DFT results

DFT (r2SCAN) predicts that Mn15FeV4N20 in P4/m, No. 83 has a net spin moment of 0.2 Bohr magnetons per atom.
r2SCAN+rVV10 predicts that La38As31Te10 in C2/m, No. 12 has a net spin moment of 0.0 Bohr magnetons per atom.